C4H8Cl2N8Zn [P21/c], at 6 GPa; rVV10; theoretical electronic band gap 4.1 eV